{"formula": "otherwise chlorine-covered, 2×1-reconstructed (001) surface of silicon", "case": "reaction Si3H8(g) → Si2H5* + SiH3* (dissociative adsorption) at the two atoms of one dimer (bare Si and bare Si), 2.36 nm² cell", "xc": "r2SCAN+rVV10", "remark": "this method missed its lab check on barriers", "intrinsic activation energy (adsorbed state to transition state) [eV]": 0.38, "saddle-point energy relative to the reactant asymptote [eV]": -0.37, "reverse activation barrier Ea,r [eV]": 2.39, "overall kinetic barrier (largest E_later − E_earlier over all pairs of states) [eV]": 0.38}
{"formula": "α-cristobalite SiO2(101) surface with a coverage of 4.9 F/nm²", "case": "etch step (*O)SiF3 + CF2(g) → SiF3-CF2-*O (CF2 inserting into the Si-O back bond; once the site has reacted with 2 HF), 1.63 nm² cell", "xc": "RPBE//r2SCAN+rVV10", "remark": "r2SCAN+rVV10 missed its lab check on barriers", "barrier height ΔE‡ above the adsorbed pre-reaction complex [eV]": 1.04, "saddle-point energy relative to the separated-reactant asymptote [eV]": 0.97, "backward barrier [eV]": 1.48}